Calculated properties

Q: What does HISS give for a defect pair of scandium incorporated on the hafnium sublattice and copper in an interstitial position in m-hafnium oxide (overall spin moment 0 μB when the defect charge is 0, 1 μB when it is -1, metastable arrangement when it is 0) (remark: one charge is never the lowest (negative U); from an extrapolated curve; such values missed their lab check)?
A: The relaxation energy (charge -1, from the geometry of charge 0) is 1.14 eV and the Huang Rhys factor (charge -1, from the geometry of charge 0) is 33.

Task: estimate the r2SCAN meta-GGA result for S on O's site next to Sn on Si's site in α-quartz SiO2 (space group P3221) (net spin 0 μB at charge +2 and 1 μB at charge +1, in a metastable form at charge +2) (remark: it has rearranged away from the named sites; one charge is never the lowest (negative U); one charge would lose its carrier to a band; from an extrapolated curve; such values missed their lab check).
Answer: relaxation energy (charge +2, from the geometry of charge +1) 1.57 eV